P42/nmc tetragonal ZrO<sub>2</sub>, Ba on 3.12% of cation sites, compensating O vacancies on 1.56% of O sites (epitaxially strained to the (111) plane of the polar phase at -1% biaxial strain, in its own lowest-energy orientation, single Zr<sub>31</sub>BaO<sub>63</sub> SQS) was studied in r2SCAN+rVV10 (remark: not checked against measurements), where its calculated E<sub>g</sub> (counting any defect levels) equals 4.41 eV.
Within LAK on r2SCAN geometries, a Ga atom (bonded to 5 O; 3.25 Å from the defect) at interstitial H (charge -1; as H on metal; nearest metals Ga at 1.6 Å, In at 1.9 Å, Ga at 2.7 Å, Zn at 3.1 Å and Ga at 3.2 Å) in amorphous multicomponent oxide with In, Ga and Zn cations in a mole ratio of 2:2:1 (remark: such values missed their lab check; a learned potential made the glass; usually not the lowest form at this charge) is found to have a ⁷¹Ga C_Q of -10.4 MHz.